crystal; theory; remark; segregation energy from the same defect in bulk RhAl (negative if bound) [eV]
diffusion of the substitutional Co–V_Al complex along the [1-10]-axis Σ3 (111) symmetric tilt grain boundary of RhAl (CsCl type); GGA-PBEsol; not checked against measurements; -1.08